DFT results

Task: estimate the r²SCAN result for tetragonal RbCdF2Cl (space group P4mm, no. 99).
Answer: length of lattice vector a 4.269 Å, cell parameter along the c axis 6.225 Å, calculated density 3.972 g/cm³, mean nearest-neighbour (NN) spacing 2.393 Å and average nearest-neighbor distance for chlorine atoms 2.485 Å

Task: estimate the GGA-PBEsol result for triclinic Li2Sr2BrCl5 (space group P1, no. 1).
Answer: formation energy per atom -2.21 eV/atom

Q: What does LDA give for rhombohedral Mg2NH (space group R-3m, no. 166)?
A: The theoretical VBM–CBM gap is 0.88 eV.

Q: What does rigid-ion Morse (force field) give for Mg4ZnO5 (space group I4/m)?
A: The incompressibility is 172 GPa.

Q: What does LDA give for HgPb3S4 (space group P-43m)?
A: The formation energy per atom is -0.34 eV/atom.

Q: What does GGA-PBEsol give for tetragonal Hf2Ti2O (space group P4/mmm, no. 123)?
A: The formation energy per atom is -1.11 eV/atom.

Q: What does HSE give for monoclinic Mg2Pb2PAs3 (space group C2, no. 5)?
A: The m_e* is 0.06 m₀.

Task: estimate the r2SCAN+D3(BJ) result for CSe2 (space group Cmce) (at 3 GPa) (remark: doubtful: two programs disagree under rVV10).
Answer: frequency of the lowest Γ-point optical mode (negative values denote imaginary frequencies) 50.72 cm^-1

Task: estimate the HSE result for tetragonal TiZrSb (space group I4mm, no. 107).
Answer: theoretical VBM–CBM gap 0.00 eV

Q: What does GGA-PBEsol give for cubic TiPt2Al (space group Fm-3m, no. 225) (remark: without LO-TO splitting)?
A: The ω_max(Γ) is 269 cm^-1.

Q: What does PBE0 give for trigonal HgCd5S3Se3 (space group P3m1, no. 156)?
A: The volume is 27.2 Å³/atom.

Q: What does MACE-MPA-0+D3(BJ) (machine-learned potential) give for rhombohedral zirconium disulfide (ZrS2) (space group R-3m, no. 166) (biaxial ε_∥ = +1%, (0001) plane)?
A: The strain energy is 2.317 meV per atom and the average in-plane stress (σ_xx + σ_yy)/2 (tensile > 0) is 1.612 GPa.

Task: estimate the RPA@r2SCAN result for GeTiO4 (space group Cmmm).
Answer: formation energy per atom -2.52 eV/atom

Q: What does PET-OMat-S (machine-learned potential) give for orthorhombic La2Cu2Zn (space group Immm, no. 71)?
A: The incompressibility is 58 GPa.

Q: What does AM05 give for rhombohedral Fe7Co (space group R-3m, no. 166)?
A: The magnetization M is 2.36 Bohr magnetons per atom.

Q: What does rev-vdW-DF2 give for rhombohedral LaAlPAs (space group R3m, no. 160)?
A: The theoretical E_g (direct) is 1.236 eV.

Task: estimate the GGA-PBEsol result for cubic NaLiSe (space group F-43m, no. 216).
Answer: harmonic average of the effective mass of holes over crystal directions 0.677 m₀, polycrystalline shear modulus in the Voigt-Reuss-Hill approximation 12.72 GPa, Young's modulus (Voigt–Reuss–Hill average) 33.33 GPa, elastic tensor component C11 53.95 GPa and elastic tensor component C12 16.84 GPa

Q: What does GGA-PBEsol give for Sn2Pb3Se2Te3 (space group R3m) (-0.8% uniaxial strain along [1-100])?
A: The volume is 30.3 Å³/atom.

Task: estimate the r²SCAN result for AgInTe2 (space group I-42m) (-1% biaxial strain in the (110) plane).
Answer: strain energy 1.084 meV per atom and average in-plane stress (σ_xx + σ_yy)/2 (tensile > 0) -0.506 GPa

Task: estimate the mBEEF result for tetragonal BaSrSn2N4 (space group I-4, no. 82).
Answer: harmonic average of the effective mass of holes over crystal directions 1.306 m₀

Task: estimate the MACE-MPA-0 (machine-learned potential) result for Y6NbO12 (space group R-3).
Answer: frequency of the lowest Γ-point optical mode (negative values denote imaginary frequencies) 102.6 cm^-1

Task: estimate the r²SCAN result for cubic Rb2SiH6 (space group Fm-3m, no. 225).
Answer: m_e* 0.45 m₀

Task: estimate the GGA-PBEsol result for La2AgCu (space group Fm-3m).
Answer: D(E) averaged from about 0.2 eV below to about 0.2 eV above E_F 1.059 states/eV per atom, average Fermi velocity 3.447 10⁵ m/s, polycrystalline shear modulus in the Voigt-Reuss-Hill approximation 15.34 GPa, Young's modulus (Voigt–Reuss–Hill average) 42.32 GPa, elastic tensor component C11 70.84 GPa and elastic tensor component C12 52.28 GPa

Task: estimate the GGA-PBEsol result for tetragonal Zn2CdHgS4 (space group P-42m, no. 111).
Answer: m_e* 0.11 m₀